DFT results

Mo5O12 in P213, #198 by r²SCAN+U => largest atomic moment 1.65 μB, magnetisation 0.00 T, lead of parallel spins over the best other order -15 meV per magnetic atom
WFe3B4 in Pm, #6 by DFT (r2SCAN) => largest atomic moment 2.54 μB, magnetisation 1.13 T, size of the spin polarisation at Fermi level 34 %, lead of parallel spins over the best other order 7 meV per magnetic atom
Cr3AsN in I4/mcm by DFT (r2SCAN) (remark: the magnetic order is undecided) => largest atomic moment 2.56 μB, magnetisation 0.21 T, size of the spin polarisation at Fermi level 13 %, lead of parallel spins over the best other order -255 meV per magnetic atom
LiCrF6 in R-3 by r²SCAN+U+rVV10 (remark: the magnetic order is undecided) => largest atomic moment 0.87 μB, magnetisation 0.13 T, lead of parallel spins over the best other order 1 meV per magnetic atom
ThVN2 in Pnma, #62 by DFT (r2SCAN) => largest atomic moment 1.35 μB, magnetisation 0.00 T, size of the spin polarisation at Fermi level 0.00 %, lead of parallel spins over the best other order -98 meV per magnetic atom
Cs2Ba25Ti2O28 in P4mm, #99 by r²SCAN+rVV10 => largest atomic moment 0.07 μB, magnetisation 0.00 T, size of the spin polarisation at Fermi level 22 %
Sc5Se6S2 in P21, #4 by r²SCAN+rVV10 (remark: the magnetic order is undecided) => largest atomic moment 0.15 μB, magnetisation 0.00 T, size of the spin polarisation at Fermi level 2 %, lead of parallel spins over the best other order 0.0 meV per magnetic atom
tantalum diselenide in Ama2, #40 by r²SCAN+D4 => largest atomic moment 0.41 μB, magnetisation 0.00 T, lead of parallel spins over the best other order -12 meV per magnetic atom
Ca15Pd(O2)16 in I4/mmm, #139 by DFT (r2SCAN) => largest atomic moment 1.04 μB, magnetisation 0.00 T, lead of parallel spins over the best other order -1 meV per magnetic atom
CeNiGa in Pnma, #62 by DFT (r2SCAN) (remark: the magnetic order is undecided) => largest atomic moment 0.74 μB, magnetisation 0.00 T, size of the spin polarisation at Fermi level 0.00 %, lead of parallel spins over the best other order -3 meV per magnetic atom
Cu5O4Cl in P21/m, #11 by r²SCAN+U+rVV10 => largest atomic moment 0.66 μB, magnetisation 0.18 T, size of the spin polarisation at Fermi level 91 %, lead of parallel spins over the best other order -26 meV per magnetic atom
TbCrSi in P4/nmm, #129 by DFT (r2SCAN) (remark: 4f moments left out) => largest atomic moment 3.25 μB, magnetisation 0.00 T, size of the spin polarisation at Fermi level 0.00 %, lead of parallel spins over the best other order -310 meV per magnetic atom